First-principles data

Calculations on Sc3InO6 [Ibca] with r²SCAN yield a shear modulus of elasticity of 78 GPa and a Young's modulus E of 204 GPa.

Calculations on SbBr3 [Pnma] with r2SCAN+rVV10 yield a shear modulus of elasticity of 6 GPa and a Young's modulus E of 15 GPa.

Calculations on pyrochlore dysprosium stannate with r²SCAN yield a shear modulus of elasticity of 104 GPa and a Young's modulus E of 264 GPa.

With r²SCAN, we obtain for Ag4SO4 [I-42m] a shear modulus of elasticity of 17 GPa and a Young's modulus E of 48 GPa.

Calculations on MgTi3N4 [R-3m] with r²SCAN yield a shear modulus of elasticity of 184 GPa and a Young's modulus E of 443 GPa.

Calculations on SrTaS3 [Pnma] with r²SCAN yield a shear modulus of elasticity of 40 GPa and a Young's modulus E of 100 GPa.

With r2SCAN+rVV10, we obtain for Cd2GaSbS2 [Cmc2_1] a shear modulus of elasticity of 22 GPa and a Young's modulus E of 59 GPa.

Calculations on Cd9Ga4Te11 [Pmm2] with r2SCAN+rVV10 yield a shear modulus of elasticity of 16 GPa and a Young's modulus E of 42 GPa.

Calculations on SrCa2PbTe4 [P4/mmm] with r2SCAN+rVV10 yield a shear modulus of elasticity of 25 GPa and a Young's modulus E of 61 GPa.

With r²SCAN, we obtain for AgGa3 [R-3m] a shear modulus of elasticity of 19 GPa and a Young's modulus E of 51 GPa.

Calculations on Mg2Ti3C2O3 [R-3m] with r²SCAN yield a shear modulus of elasticity of 144 GPa and a Young's modulus E of 350 GPa.

Calculations on YNb5C6 [C2/m] with r²SCAN yield a shear modulus of elasticity of 194 GPa and a Young's modulus E of 471 GPa.

Calculations on HgZn3Se4 [P-43m] with r2SCAN+rVV10 yield a shear modulus of elasticity of 23 GPa and a Young's modulus E of 62 GPa.

Calculations on Os2TiAl [Fm-3m] with r²SCAN yield a shear modulus of elasticity of 122 GPa and a Young's modulus E of 317 GPa.

Calculations on KMgBr3 [R-3] with r2SCAN+rVV10 yield a shear modulus of elasticity of 9 GPa and a Young's modulus E of 23 GPa.

Calculations on FeCo3Si8 [Pm-3m] with r²SCAN yield a shear modulus of elasticity of 69 GPa and a Young's modulus E of 185 GPa.